Task: estimate the r2SCAN result for chromium germanide (Cr5Ge) (space group C2/m, monoclinic).
Answer: formation energy from the elements 0.0 eV per atom

Q: What does r2SCAN give for gallium tantalum oxide (GaTaO2) (space group Pmma, orthorhombic)?
A: The formation energy from the elements is -2.1 eV per atom.

Task: estimate the r2SCAN result for strontium ruthenium oxide (Sr2RuO5) (space group P4/nmm, tetragonal).
Answer: theoretical density 4.99 g/cm³, decomposition energy (negative if stable) 123 meV per atom, E_coh per atom 5.06 eV per atom and N(EF) 0.17 per eV per atom

Q: What does G₀W₀@HSE06 with spin-orbit coupling give for Bi4As2Te3 (space group P-3m1, trigonal) (start: HSE06)?
A: The energy margin of the topological classification (G0W0) is 0.22 eV, the E_inv (G0W0, negative for inverted bands) is -0.22 eV and the persistent inversion energy in the single-shot GW approximation is -0.22 eV.

Q: What does r2SCAN give for Ba3InN3 (space group P21/m)?
A: The net magnetic moment μ is 0.0 μ_B/atom.

Q: What does HSE06 give for rubidium copper palladium sulfide (Rb6Cu4Pd5S12) (space group C2/m, monoclinic)?
A: The calculated smallest direct band-gap energy Eg,dir is 1.55 eV.

Task: estimate the PBEsol result for ZrMnSi (space group Pnma).
Answer: bulk modulus 160 GPa

Task: estimate the r2SCAN result for SnGe (space group Pmma).
Answer: bulk modulus 53 GPa